Relaxed structures from a DFT study of Zr on Si's site next to interstitial H in SiO2 (P3221)

They can include metastable forms and reference structures, such as a clean host or a free molecule. Learned potentials proposed many of the starting structures, and made any amorphous part.

A periodic cell (HO96Si47Zr, charge +1), relaxed in HSE06:
145
Lattice="-12.4556 4.3147 0 -2.4911 -12.9442 0 7.4733 4.3147 10.9336" pbc="T T T"
Si -6.084 -10.703 0.005
Si -8.681 -6.424 0.034
Si -13.708 -6.133 0.149
Si -8.473 2.126 0.077
O -12.196 2.487 0.644
O -4.655 -10.356 0.66
O -7.241 -6.179 0.693
O -2.255 -6.097 0.706
O -12.189 -6.038 0.684
O -9.747 -1.83 0.673
O -4.729 -1.843 0.708
O -7.055 2.302 0.751
O -4.74 -6.821 1.117
O -12.237 -2.582 1.119
O -2.234 -2.581 1.102
O -7.242 -2.517 1.097
O -9.703 1.911 1.052
O -9.758 -6.831 1.159
O -4.568 1.701 1.18
O -2.187 -10.878 1.378
Si -6.158 -6.571 1.832
Si -1.196 -6.578 1.826
Si -8.669 -2.257 1.792
Si -3.648 -2.275 1.827
Si -11.143 2.065 1.791
Si -3.704 -10.759 1.901
Si -11.181 -6.525 1.855
Si -5.984 1.912 1.903
O -11.695 -7.9 2.518
O -9.141 -3.61 2.525
O -11.548 0.668 2.468
O -1.687 0.78 2.507
O -6.628 -7.922 2.572
O -1.733 -7.915 2.551
O -4.141 -3.597 2.606
O -6.513 0.58 2.623
O -6.046 -5.377 2.912
O -0.99 -5.416 2.93
O -8.553 -1.058 2.866
O -3.491 -1.079 2.897
O 1.415 -1.092 2.9
O -5.936 3.129 2.94
O -3.715 -9.62 3.038
O -11.044 -5.378 2.968
Si -0.03 -4.317 3.609
Si -7.622 -0.006 3.646
Si -2.587 0.039 3.619
Si -10.127 4.332 3.639
Si -7.574 -8.653 3.653
Si -2.668 -8.579 3.688
Si -10.057 -4.303 3.656
Si -5.132 -4.29 3.674
O -8.557 1.163 4.241
O -8.636 -7.61 4.272
O -0.939 -3.171 4.281
O 1.382 1.112 4.334
O -3.562 -7.455 4.402
O -10.957 -3.205 4.406
O -6.095 -3.188 4.362
O -3.546 1.102 4.364
O -9.103 -5.046 4.719
O 0.909 -4.988 4.739
O -1.588 -0.643 4.686
O -1.721 -9.311 4.769
O -4.259 -4.983 4.844
O -9.211 3.63 4.766
O -4.169 3.636 4.809
O -6.844 -0.708 4.859
Si -8.699 -6.45 5.391
Si -1.11 -2.01 5.384
Si -8.705 2.249 5.432
Si -3.718 -6.332 5.534
Si 1.361 -6.34 5.492
Si -6.201 -2.034 5.484
Si -3.7 2.251 5.491
Si 1.271 2.266 5.457
O -7.225 -6.311 6.025
O -4.73 -1.656 6.032
O -7.277 2.486 6.136
O 2.705 2.517 6.145
O -2.292 -6.057 6.232
O -9.678 -1.786 6.233
O 0.269 -1.762 6.17
O -2.286 2.505 6.215
O -2.227 -2.464 6.452
O -7.258 6.101 6.544
O 0.242 -6.761 6.578
O 2.704 -2.586 6.553
O -4.79 1.772 6.582
O 0.223 1.79 6.583
O -4.75 -6.854 6.673
O -7.149 -2.525 6.71
Si -3.652 -2.168 7.11
Si -6.271 -6.821 7.21
Si -1.185 -6.567 7.287
Si 1.31 -2.257 7.296
Si -6.232 1.997 7.264
Si -1.192 2.041 7.3
Si 3.781 2.065 7.258
Si -8.617 -2.259 7.357
O -4.205 -3.564 7.718
O -4.241 4.722 7.846
O -6.715 0.615 7.938
O -1.65 -7.957 7.961
O -9.079 -3.658 8.004
O -1.655 0.675 8.011
O 3.319 0.711 7.992
O 0.746 -3.574 8.054
O -3.528 -1.128 8.334
O -6.352 -5.749 8.425
O 1.487 -1.109 8.408
O -6.159 3.095 8.446
O -1.037 3.195 8.42
O 3.925 3.239 8.356
O -1.069 -5.455 8.457
O 3.932 -5.459 8.523
Si 2.404 -8.657 9.094
Zr -5.3 -4.309 9.072
Si -2.598 -0.049 9.092
Si 2.388 0.022 9.112
Si -7.633 0.053 9.14
Si -5.154 4.182 9.074
Si -0.069 4.282 9.087
Si -0.127 -4.352 9.155
O 1.507 -7.526 9.808
O 3.873 -3.115 9.752
O -3.555 1.003 9.836
O 1.418 1.119 9.785
O -6.011 5.353 9.773
O -1.015 5.404 9.8
O -1.184 -3.379 9.933
O -6.322 -3 9.981
H -2.851 -4.479 10.214
O -1.662 -0.792 10.176
O -4.195 3.527 10.19
O 5.8 3.549 10.202
O 0.859 3.635 10.233
O -3.698 -4.968 10.307
O 0.814 -5.041 10.263
O 3.305 -0.622 10.273
O -6.692 -0.461 10.357
Si 3.788 -2.01 10.932
Si -3.702 2.183 10.926
Si 1.319 2.249 10.929
Si 6.29 2.184 10.897

A periodic cell (HO96Si47Zr, charge -1), relaxed in HSE06:
145
Lattice="-12.4556 4.3147 0 -2.4911 -12.9442 0 7.4733 4.3147 10.9336" pbc="T T T"
Si -8.667 -6.361 -0.001
Si -3.721 -6.349 0.015
Si -11.192 -2.105 0
Si -1.164 -2.08 0.003
Si -13.727 -6.201 0.132
O -7.216 2.255 0.649
O -4.72 -10.384 0.697
O -7.257 -6.071 0.729
O -2.298 -6.106 0.731
O -12.222 -6.033 0.692
O -9.773 -1.833 0.71
O -4.745 -1.845 0.703
O -12.214 2.519 0.733
O -9.737 -6.785 1.123
O -4.785 -6.846 1.121
O -12.27 -2.555 1.117
O -7.258 -2.505 1.088
O -2.249 -2.548 1.107
O -4.68 1.703 1.097
O -9.66 1.819 1.2
O -2.223 -10.873 1.386
Si -11.175 -6.55 1.804
Si -6.201 -6.562 1.844
Si -1.226 -6.584 1.838
Si -8.676 -2.263 1.808
Si -3.666 -2.268 1.823
Si -6.149 1.914 1.75
Si -11.111 2.051 1.827
Si -3.733 -10.77 1.911
O -11.682 -7.901 2.518
O -6.715 -7.914 2.549
O -9.131 -3.637 2.515
O -6.548 0.564 2.549
O -11.615 0.673 2.503
O -1.702 0.77 2.541
O -1.752 -7.926 2.557
O -4.149 -3.607 2.577
O -6.023 3.101 2.838
O -11.052 -5.394 2.931
O -6.023 -5.403 2.949
O -8.547 -1.11 2.928
O -3.518 -1.086 2.911
O -1.037 -5.43 2.95
O 1.414 -1.107 2.959
O -3.74 -9.626 3.05
Si -7.68 -8.702 3.581
Si -10.061 -4.338 3.629
Si -0.075 -4.329 3.631
Si -7.584 -0.021 3.627
Si -2.599 0.014 3.644
Si -10.094 4.318 3.636
Si -2.682 -8.593 3.698
Si -5.105 -4.3 3.679
O -8.782 -7.69 4.197
O -0.999 -3.223 4.346
O -8.506 1.129 4.283
O -3.56 -7.471 4.429
O -10.941 -3.229 4.392
O -6.064 -3.202 4.368
O -3.545 1.069 4.408
O 1.426 1.094 4.363
O -9.118 -5.103 4.687
O 0.886 -5.018 4.73
O -1.597 -0.686 4.694
O -4.264 3.583 4.735
O -1.716 -9.334 4.757
O -4.184 -4.975 4.814
O -6.724 -0.7 4.805
O -9.149 3.627 4.751
Si -8.734 -6.533 5.321
Si -1.127 -2.036 5.43
Si -8.653 2.254 5.428
Si 1.362 -6.362 5.478
Si -6.154 -2.037 5.485
Si -3.717 2.264 5.48
Si 1.269 2.251 5.468
Si -3.702 -6.324 5.551
O -7.218 -6.513 5.828
O 0.292 -1.783 6.15
O -4.695 -1.719 6.084
O -2.261 -6.075 6.223
O -9.682 -1.772 6.209
O -7.237 2.511 6.152
O 2.683 2.519 6.196
O -2.299 2.578 6.184
O -2.199 -2.448 6.544
O -7.268 6.074 6.522
O 0.257 -6.798 6.563
O 2.75 -2.555 6.551
O -4.763 1.798 6.619
O 0.182 1.774 6.556
O -4.76 -6.801 6.665
O -7.174 -2.481 6.655
Si -6.308 -6.691 7.152
Si -3.656 -2.262 7.21
Si -1.161 -6.568 7.294
Si 1.337 -2.274 7.275
Si -8.615 -2.243 7.333
Si -6.201 2.047 7.298
Si -1.222 2.082 7.285
Si 3.792 2.054 7.272
O -4.155 -3.648 7.789
O -1.6 -7.97 7.949
O -4.202 4.87 7.909
O -9.106 -3.627 7.983
O 0.834 -3.626 7.991
O -6.694 0.68 7.993
O -1.733 0.723 7.979
O 3.323 0.7 8.01
O -6.548 -5.428 8.07
O -1.018 -5.429 8.422
O -3.552 -1.133 8.374
O 1.483 -1.121 8.394
O -6.111 3.183 8.439
O -1.014 3.217 8.401
O 3.976 3.212 8.376
O 3.936 -5.426 8.482
Si 2.425 -8.641 9.098
Si -0.094 -4.319 9.124
Si -2.636 -0.024 9.088
Si 2.376 0.007 9.115
Si -5.111 4.272 9.092
Si -0.065 4.333 9.09
Zr -5.24 -4.465 9.23
Si -7.624 0.049 9.151
O -0.973 5.452 9.744
O 1.501 -7.522 9.79
O -1.007 -3.204 9.831
O 3.862 -3.137 9.774
O -3.589 1.042 9.832
O 1.408 1.097 9.794
O -6.003 5.4 9.816
O -6.36 -3.067 10.006
H -2.769 6.681 9.952
O 0.837 -5.019 10.238
O -1.665 -0.699 10.186
O -4.187 3.565 10.209
O 0.872 3.62 10.2
O 5.815 3.596 10.232
O 3.281 -0.648 10.279
O -6.71 -0.503 10.36
O -3.738 -4.725 10.502
Si 1.336 -6.389 10.925
Si 1.303 2.253 10.917
Si -1.251 6.634 10.864

A periodic cell (HO96Si47Zr, charge +1), relaxed in DD-r2SCAN (41.7% exact exchange):
145
Lattice="-12.2604 4.2471 0 -2.4521 -12.7414 0 7.3562 4.2471 10.7833" pbc="T T T"
Si -5.97 -10.523 0.012
Si -8.527 -6.302 0.038
Si -3.613 -6.211 0.005
Si -10.981 -2.077 0.002
Si -6.041 -2.016 0.006
Si -13.483 -6.016 0.149
Si -8.321 2.112 0.079
O -4.535 -10.204 0.633
O -11.959 -5.956 0.635
O -9.541 -1.806 0.641
O -11.936 2.442 0.588
O -7.081 -6.083 0.657
O -2.175 -5.999 0.669
O -4.6 -1.811 0.663
O -6.889 2.277 0.695
O -4.618 -6.728 1.141
O -11.998 -2.541 1.148
O -7.073 -2.487 1.134
O -2.139 -2.54 1.124
O -9.489 1.857 1.103
O -9.564 -6.731 1.178
O -4.45 1.66 1.198
O -2.107 -10.709 1.395
Si -10.999 -6.452 1.826
Si -6.047 -6.5 1.813
Si -1.166 -6.498 1.809
Si -8.515 -2.261 1.781
Si -3.567 -2.264 1.802
Si -10.948 2.001 1.772
Si -3.624 -10.621 1.883
Si -5.879 1.847 1.872
O -11.536 -7.823 2.445
O -9.017 -3.621 2.45
O -11.395 0.613 2.407
O -1.656 0.714 2.448
O -6.549 -7.852 2.5
O -1.727 -7.832 2.489
O -4.091 -3.587 2.529
O -6.45 0.517 2.531
O -1.005 -5.371 2.938
O -5.968 -5.343 2.916
O -8.441 -1.115 2.897
O -3.449 -1.105 2.899
O 1.366 -1.12 2.9
O -5.865 3.018 2.945
O -3.673 -9.518 3.036
O -10.908 -5.338 2.961
Si -7.485 -8.533 3.604
Si -2.648 -8.451 3.646
Si -0.06 -4.251 3.57
Si -9.93 -4.247 3.605
Si -5.065 -4.23 3.626
Si -7.517 -0.024 3.604
Si -2.561 0.033 3.576
Si -9.989 4.253 3.593
O -8.537 -7.471 4.174
O -0.955 -3.085 4.195
O -8.433 1.157 4.168
O -3.533 -7.312 4.318
O -10.804 -3.114 4.303
O -6.01 -3.11 4.278
O -3.508 1.125 4.263
O 1.345 1.119 4.257
O -1.706 -9.134 4.745
O -8.992 -4.944 4.695
O 0.869 -4.869 4.72
O -1.588 -0.597 4.68
O -9.07 3.595 4.727
O -4.194 -4.87 4.81
O -6.715 -0.658 4.825
O -4.129 3.614 4.783
Si -8.554 -6.347 5.313
Si -1.074 -1.961 5.325
Si 1.355 -6.223 5.419
Si -6.073 -1.986 5.416
Si -8.54 2.226 5.363
Si -3.623 2.234 5.417
Si 1.272 2.245 5.392
Si -3.643 -6.216 5.466
O -7.066 -6.24 5.886
O -4.598 -1.649 5.936
O 0.328 -1.741 6.049
O -7.102 2.446 6.021
O 2.718 2.474 6.032
O -2.205 -5.971 6.119
O -9.475 -1.758 6.111
O -2.195 2.471 6.09
O -2.126 -2.434 6.432
O 0.291 -6.672 6.53
O 2.724 -2.545 6.509
O -4.657 1.727 6.531
O 0.273 1.758 6.541
O -7.09 5.982 6.497
O -4.636 -6.743 6.62
O -6.987 -2.487 6.651
Si -3.569 -2.177 7.037
Si -6.164 -6.744 7.098
Si -1.146 -6.496 7.196
Si 1.312 -2.25 7.203
Si -6.107 1.938 7.168
Si -1.159 1.984 7.203
Si 3.743 1.999 7.166
Si -8.462 -2.239 7.257
O -4.134 -3.57 7.598
O -4.18 4.605 7.715
O -1.64 -7.881 7.827
O -6.62 0.565 7.806
O -8.947 -3.634 7.863
O 0.728 -3.57 7.907
O -1.661 0.619 7.858
O 3.246 0.649 7.854
O -6.313 -5.69 8.304
O -3.497 -1.168 8.277
O 1.434 -1.135 8.34
O -1.048 3.101 8.348
O 3.856 3.139 8.284
O -1.064 -5.418 8.384
O 3.851 -5.399 8.434
O -6.065 3.003 8.365
Zr -5.27 -4.252 8.944
Si 2.355 -8.525 8.973
Si -0.138 -4.291 9.035
Si -2.583 -0.053 8.974
Si 2.324 0.016 8.996
Si -7.531 0.053 9.018
Si -5.085 4.113 8.954
Si -0.095 4.21 8.972
O 1.468 -7.379 9.644
O 3.794 -3.033 9.591
O 1.375 1.136 9.625
O -5.94 5.295 9.606
O -1.021 5.357 9.639
O -3.523 1.028 9.67
O -1.177 -3.286 9.764
O -6.272 -2.913 9.817
H -2.844 -4.357 10.089
O -1.649 -0.732 10.083
O -4.137 3.516 10.095
O 5.713 3.532 10.099
O 0.819 3.612 10.139
O -3.672 -4.854 10.202
O 0.792 -4.93 10.165
O 3.229 -0.581 10.174
O -6.603 -0.412 10.249
Si 6.219 2.166 10.745

A periodic cell (HO96Si47Zr, charge -1), relaxed in DD-r2SCAN (41.7% exact exchange):
145
Lattice="-12.2604 4.2471 0 -2.4521 -12.7414 0 7.3562 4.2471 10.7833" pbc="T T T"
Si -3.644 -6.228 0.022
Si -11 -2.056 0.001
Si -1.129 -2.019 0.01
Si -13.501 -6.085 0.13
O -11.99 -5.948 0.645
O -7.036 2.279 0.624
O -4.593 -10.222 0.659
O -7.094 -5.992 0.679
O -2.212 -6.004 0.692
O -9.567 -1.812 0.663
O -4.613 -1.808 0.663
O -11.979 2.503 0.705
O -9.54 -6.694 1.14
O -4.658 -6.747 1.147
O -12.028 -2.522 1.139
O -7.087 -2.47 1.116
O -2.162 -2.512 1.134
O -4.553 1.672 1.127
O -9.462 1.792 1.182
O -2.141 -10.713 1.4
Si -6.027 1.86 1.741
Si -10.989 -6.479 1.774
Si -6.089 -6.491 1.819
Si -1.189 -6.5 1.819
Si -8.521 -2.26 1.784
Si -3.588 -2.256 1.805
Si -10.91 1.996 1.794
Si -3.653 -10.629 1.886
O -8.998 -3.638 2.436
O -11.431 0.614 2.416
O -11.517 -7.821 2.455
O -6.628 -7.841 2.48
O -1.748 -7.83 2.504
O -4.107 -3.595 2.502
O -6.485 0.498 2.454
O -1.683 0.711 2.471
O -10.904 -5.351 2.917
O -5.958 -5.359 2.941
O -1.031 -5.376 2.948
O -8.438 -1.149 2.934
O -3.475 -1.113 2.922
O -5.933 2.981 2.88
O -3.694 -9.52 3.041
O 1.396 -1.149 2.963
Si -7.572 -8.576 3.548
Si -9.926 -4.277 3.571
Si -0.079 -4.254 3.573
Si -5.049 -4.24 3.626
Si -7.486 -0.033 3.576
Si -2.571 0.013 3.602
Si -9.948 4.241 3.598
Si -2.663 -8.463 3.66
O -8.666 -7.547 4.114
O -0.984 -3.116 4.232
O -8.386 1.137 4.194
O -10.781 -3.131 4.279
O -5.986 -3.122 4.282
O -3.503 1.095 4.314
O 1.38 1.094 4.285
O -3.538 -7.336 4.359
O -1.698 -9.16 4.731
O -9 -4.994 4.658
O 0.866 -4.887 4.699
O -1.581 -0.625 4.682
O -9.006 3.603 4.729
O -4.198 3.573 4.722
O -4.128 -4.866 4.77
O -6.615 -0.649 4.764
Si -8.578 -6.418 5.246
Si 1.369 -6.235 5.393
Si -6.03 -1.982 5.411
Si -1.078 -1.981 5.356
Si -8.487 2.23 5.359
Si 1.277 2.23 5.401
Si -3.628 2.252 5.415
Si -3.632 -6.203 5.485
O -7.053 -6.417 5.687
O 0.351 -1.76 6.035
O -4.562 -1.694 5.965
O -7.058 2.463 6.033
O -2.177 -5.985 6.107
O -9.469 -1.739 6.08
O -2.197 2.538 6.072
O 2.712 2.472 6.065
O 0.312 -6.695 6.498
O 2.77 -2.521 6.505
O -2.103 -2.427 6.485
O 0.249 1.752 6.528
O -7.084 5.968 6.48
O -4.652 -6.666 6.625
O -7.004 -2.43 6.603
O -4.623 1.768 6.575
Si -6.21 -6.594 7.04
Si -3.569 -2.259 7.104
Si -1.115 -6.495 7.189
Si 1.345 -2.266 7.182
Si -8.457 -2.217 7.233
Si -6.072 1.995 7.204
Si -1.174 2.032 7.2
Si 3.764 1.996 7.176
O -4.093 -3.643 7.631
O -1.572 -7.898 7.797
O -8.981 -3.591 7.844
O -1.712 0.674 7.844
O -4.147 4.769 7.772
O -6.528 -5.35 7.941
O 0.816 -3.617 7.852
O -6.588 0.635 7.865
O 3.262 0.647 7.87
O -1.007 -5.396 8.343
O -3.502 -1.165 8.287
O 1.446 -1.144 8.32
O -1.015 3.14 8.337
O 3.9 3.127 8.296
O 3.855 -5.359 8.394
O -6.026 3.107 8.354
Si 2.369 -8.499 8.974
Si -0.109 -4.257 9
Si -2.614 -0.029 8.965
Si 2.323 0.005 8.995
Si -7.519 0.055 9.031
Si -5.043 4.213 8.971
Si -0.061 4.267 8.967
Zr -5.202 -4.398 9.078
O 1.452 -7.364 9.624
O -1.017 -3.121 9.649
O 3.787 -3.046 9.611
O 1.373 1.118 9.629
O -0.92 5.428 9.581
O -3.559 1.058 9.659
O -5.921 5.358 9.655
O -6.3 -2.975 9.832
H -2.758 6.573 9.784
O 0.806 -4.899 10.147
O -1.659 -0.651 10.089
O -4.131 3.549 10.105
O 0.857 3.605 10.101
O 5.706 3.585 10.131
O 3.213 -0.599 10.181
O -6.623 -0.452 10.257
O -3.711 -4.613 10.369
Si -1.179 6.565 10.722
Si 1.333 -6.268 10.781
Si -1.162 -2.003 10.78
Si 1.309 2.238 10.774
